Calculated properties

Compound	System	Functional	Remark	Thermodynamic threshold energy at 0 K [eV]
gas-phase dissociative electron attachment e⁻ + Zr(vinyl)Cl3 → ZrCl3⁻ + C2H3	-	r²SCAN-D4//ωB97X-D3(BJ)	not checked against measurements; a ground state's spin is unsure	1.94
gas-phase dissociative electron attachment e⁻ + TiCp(NMe2) → TiCp⁻ + NMe2	-	r²SCAN-D4//ωB97X-D3(BJ)	not checked against measurements; a ground state's spin is unsure; an electronic state is unsure	3.21
gas-phase dissociative electron attachment e⁻ + isoprene → CH3CCH2⁻ + C2H3	parent molecule: 2-methyl-1,3-butadiene	r²SCAN-D4//ωB97X-D3(BJ)	not checked against measurements	4.02
the gas-phase ion-pair formation e⁻ + Ni(OMe) → Ni⁺ + OCH3⁻ + e⁻	-	ωB97M-V//ωB97X-D3(BJ)	not checked against measurements; the double hybrid and the other functionals disagree	8.82
F-atom loss on electron ionization of gaseous SeOF2 (products: SeOF⁺ + F + 2 e⁻)	-	ωB97M-V//ωB97X-D3(BJ)	not checked against measurements	13.57
the gas-phase dissociative ionization e⁻ + GeMe3(iPr) → GeMe3⁺ + iPr + 2 e⁻	-	B2GP-PLYP-D3(BJ)//ωB97X-D3(BJ)	not checked against measurements	9.40
the gas-phase dissociative ionization e⁻ + NiHBr → NiBr⁺ + H + 2 e⁻	-	ωB97M-V//ωB97X-D3(BJ)	not checked against measurements; a ground state's spin is unsure	11.27
dissociative ionization of gaseous Hf(OH)2 by electron impact to give Hf(OH) + OH⁺ + 2 e⁻	-	ωB97M-V//ωB97X-D3(BJ)	not checked against measurements	18.58
MnO(OH)⁺ + OH + 2e⁻ channel in electron ionization of gas-phase MnO(OH)2	-	B2GP-PLYP-D3(BJ)//ωB97X-D3(BJ)	not checked against measurements; spin-contaminated	12.32
O-atom loss on electron ionization of gaseous TiOCl (products: TiCl⁺ + O + 2 e⁻)	-	r²SCAN-D4//ωB97X-D3(BJ)	not checked against measurements	14.24
SnCl(OH)2⁺ + OH + 2e⁻ channel in electron ionization of gas-phase SnCl(OH)3	-	CCSD(T)//ωB97X-D3(BJ)	not checked against measurements	12.07
gas-phase dissociative ionization e⁻ + RuCp(SiH3)(CO) → Ru(SiH3)(CO)⁺ (rearranged) + Cp + 2 e⁻	-	B2GP-PLYP-D3(BJ)//ωB97X-D3(BJ)	not checked against measurements	11.67